CoAg2Br4 in I-42m, no. 121
functional: r²SCAN
theoretical Eg: 1.7 eV